DFT results

| compound | method | shortest interfacial contact distance [Å] | interface dipole [eV] |
|---|---|---|---|
| TiN(100)/hexagonal BN(0001) stack | r²SCAN+rVV10 | 3.30 | 0.391 |
| Pt(100)/monoclinic Ga$_2$O$_3$(100) stack, lattice match 2 | r²SCAN+rVV10 | 2.30 | 0.908 |
| TiSi$_2$(001) (Cmcm)/SrZnF$_4$(101) stack | r²SCAN+rVV10 | 1.71 | 0.261 |
| TaO$_2$(100)/K$_2$Te(111) stack | r²SCAN+rVV10 | 2.48 | 2.40 |
| Fm-3m Au(111) on R-3m CuInO2(01-12) | r²SCAN+rVV10 | 2.45 | 0.574 |
| TiTe$_2$(0001)/ScCl$_3$(0001) stack | r²SCAN+rVV10 | 3.85 | 0.0896 |
| HoRh(110)/AlN(11$\bar{2}$0) stack, lattice match 2 | r²SCAN+rVV10 | 2.25 | 0.134 |
| BaO(100)/CoAl$_2$O$_4$(100) stack | r²SCAN+rVV10 | 1.74 | -1.73 |
| VH$_2$(111)/SrS(100) stack | r²SCAN+rVV10 | 2.58 | 1.26 |
| P42/mnm IrO2(110) on Pm-3m BaZrO3(100) | r²SCAN+rVV10 | 2.01 | 1.77 |
| I4/mcm Ni2B(211) on F-43m ZnS(110) | r²SCAN+rVV10 | 1.86 | 0.477 |
| LuS(100)/NaCl(100) stack | r²SCAN+rVV10 | 2.70 | 1.36 |
| Ti$_2$AlC(0001)/AlN(10$\bar{1}$0) stack, lattice match 4 | r²SCAN+rVV10 | 2.10 | 1.12 |
| Zr$_3$Te(110)/Rb$_2$Se(110) stack | r²SCAN+rVV10 | 2.72 | 1.84 |
| In(001)/CaWO$_4$(001) stack | r²SCAN+rVV10 | 2.70 | 0.205 |
| FeCo(110)/Li$_2$O(111) stack | r²SCAN+rVV10 | 2.59 | 2.05 |
| NbSe$_2$(0001)/V$_2$O$_5$(001) stack | r²SCAN+rVV10 | 3.05 | -1.47 |
| Ti$_5$Se$_4$(100)/SnO$_2$(110) stack | r²SCAN+rVV10 | 1.76 | -2.46 |
| Au(110)/InN(11$\bar{2}$0) stack | r²SCAN+rVV10 | 2.17 | 0.285 |
| Ni$_3$P(110)/ThOTe(001) stack | r²SCAN+rVV10 | 2.47 | 0.140 |
| Zr$_3$AlN(021)/tetragonal GeO$_2$(110) stack | r²SCAN+rVV10 | 1.84 | -1.56 |
| TaNi$_2$(001)/CaO(100) stack | r²SCAN+rVV10 | 2.03 | 3.61 |
| Fm-3m Au(100) on P42/mnm FeF2(001) | r²SCAN+rVV10 | 2.64 | 1.48 |
| Al(110)/Sr$_3$Sn$_2$O$_7$(100) stack, lattice match 2 | r²SCAN+rVV10 | 1.77 | 3.14 |